First-principles data

formula	symmetry	functional	remark	E_f [eV per atom]
GeSiCSn	No. 160	DFT-PBE	-	0.40
ordered Hf0.25Zr0.5Ti0.25N	No. 160	DFT-PBEsol	-	-2.03
Mg8SiGe3	Pm-3m	DFT-PBE	-	-0.25
RuSeTe	No. 31	DFT-PBE	doubtful	-0.36